First-principles data

According to MACE-MPA-0 (machine-learned potential), Ga3AlAs4 (space group Cm) (-3% biaxial strain in the (010) plane) has an E(ε) − E(0) of 18.30 meV/atom and an average in-plane stress (tensile positive) of -4.132 GPa.

According to r²SCAN+rVV10, lithium copper oxide (LiCu3O2) (space group R-3m) has an average volume per atom of 12 Å³ per atom.